Simulation summary

- InMg₂AsN₄ (Pmn2₁): r²SCAN D_calc 4.783 g/cm³, average nearest-neighbour interatomic distance 1.910 Å, cell length a 6.609 Å, b lattice parameter 5.788 Å, c-axis length 5.343 Å, mean interatomic distance between arsenic and its 4 nearest neighbouring atoms 1.810 Å
- magnesium mercury telluride MgHgTe₂ (C2/c): DFT-LDA formation energy per atom -0.41 eV per atom